Calculated properties

At the DFT-LDA level, Mg2PdIn in P4/mmm shows a DOS within ~0.2 eV of EF of 0.326 states/eV per atom and a mean Fermi speed of 9.991 10⁵ m/s. According to evGW@r2SCAN, AlB2N3 in Imm2 has a theoretical band gap of 4.86 eV. According to r2SCAN meta-GGA, Rb2YScSeS3 in Pm has a hole conductivity effective mass (directional harmonic mean) of 0.539 m₀, a highest Gamma-point phonon wavenumber of the calculated cell of 290.3 cm⁻¹ and a mixing energy relative to Rb2YScSe4 and Rb2YScS4 in the P2/m structure of 1.611 meV atom⁻¹. According to DFT (PBEsol), trigonal InGa3Al2N6 in P3m1 (remark: doubtful) has a static dielectric constant ε0 of 10.5.